Simulation summary

According to PBE+D2, InAl3NAs3 [Pmm2, no. 25] has a calculated band gap of 0.00 eV. Measurements on bulk CdSe (zincblende, F-43m) find a band gap of 1.7 eV (300 K). At the revPBE level, the (110) surface plane of cubic cadmium selenide [F-43m, no. 216] (13.2 Å thick film) shows a calculated band gap of 1.20 eV. According to PET-OMat-S+D3(BJ) (machine-learned potential), the (111) surface plane of cuprite (dicopper oxide) (4.9 Å thick film) has a surface energy σ of 1.19 J m-2. According to PBE, the zirconium titanium silicide ZrTiSi2 [Pmc2_1, no. 26] has a mean density of states in a window of roughly ±0.2 eV centred on E_F of 0.310 states/eV per atom. According to GFN1-xTB (tight binding), a neutral V_C center (site 1 of 2) in Si5C2Ge3 [Cm, no. 8] (30-site supercell) has a mean density of states in a window of roughly ±0.4 eV centred on E_F of 0.191 states/eV per atom. According to r2SCAN, the (100) surface plane of tetragonal potassium hydrogen fluoride (14.0 Å thick film) has an E_vac − E_CBM of 0.85 eV. At the PET-OMAD-S (machine-learned potential) level, a Si_Ga center in GaSb (gallium antimonide) [P3m1, no. 156] (1-in-18 replacement) shows a substitutional energy of 0.70 eV. According to PBEsol, a thin film exposing the (100) face of TaWMo intermetallic (thickness ≈ 8 Å, indices referred to the ordered cell) has a unit-cell parameter a of 4.538 Å, a length of lattice vector b of 13.41 Å, a mean nearest-neighbour distance of 2.603 Å and a vertical distance between the top and bottom atoms of 6.339 Å. According to r2SCAN, the (100) surface plane of Mo2Re intermetallic [Fmmm, no. 69] (4.7 Å thick film) has an E_vac − E_F of 4.02 eV. In experiments on PbI2 (hexagonal, P-3m1), the density is 6160 kg/m³ (298 K). At the PBE+D3(BJ) level, 10H-PbI2 [P3m1] shows a unit-cell parameter a of 4.557 Å, a lattice constant c of 34.93 Å, a ρ_calc of 6.093 g/cm³, a mean nearest-neighbour distance of 3.240 Å and an average spacing between adjacent layers of 6.986 Å. At the PBEsol level, PtPdSi2 [Pmn21] shows a heat of formation of -0.67 eV per atom. At the PBE+U level, BaPbTiSnO6 [F-43m, no. 216] shows a conduction-band effective mass of 0.44 m_0.